Q: What does HSE06 give for P_Si in the vicinity of the HfO2/Si(001) interface (distance from interface 1 3.1 Å, within Si, upper (001) face adjoining HfO2) (remark: one site in one model; one charge is only metastable; this method missed its lab check)?
A: The thermodynamic transition level ε(+1/0) relative to the Si valence band maximum is 1.14 eV and the thermodynamic transition level ε(0/-1) relative to the Si valence band maximum is 1.51 eV.

Q: What does HSE06 give for a (V_O + 2H) defect near the interface of Si4O5N2 with the Si(001) substrate (z = 4.7 Å into amorphous Si4O5N2, with z = 0 at interface 1) (remark: one site in one model; a metastable level; the passivant doesn't stay bonded at the defect; this method missed its lab check)?
A: The thermodynamic transition level ε(+2/+1) relative to the Si valence band maximum is 0.12 eV.

Q: What does HSE06 give for an O vacancy near the interface of HfO2 on SiO2 on Si(001) (located 0.9 Å into the amorphous HfO2 film from interface 3, the second SiO2/HfO2 interface, bonded to 2 Hf atoms and 1 Si atoms) (remark: one site in one model; includes a wider rearrangement of the stack; its rebonding leaves an atom further out short of a bond; not converged with the cell's size; a lower structure may be missing; this method missed its lab check)?
A: The thermodynamic transition level ε(+2/0) relative to the Si valence band maximum is 0.79 eV, the energy from the +2/0 defect level up to the conduction band minimum of silicon is 0.34 eV, the (+2/0) charge transition level above the VBM of amorphous HfO2 is 4.01 eV, the separation between the amorphous HfO2 conduction-band edge and the +2/0 trap level, E_C − E_t is 1.55 eV, the (+2/0) charge transition level above the VBM of amorphous SiO2 is 4.64 eV and the separation between the amorphous SiO2 conduction-band edge and the +2/0 trap level, E_C − E_t is 2.83 eV.

Task: estimate the HISS result for an O vacancy with added 2 H near the interface of SiO2 on Si(001) (model 3) (0.4 Å into the amorphous SiO2 from interface 1) (remark: one site in one model; one charge is only metastable; the same calculation in HSE06 missed its lab check).
Answer: thermodynamic transition level ε(+2/0) relative to the Si valence band maximum -0.43 eV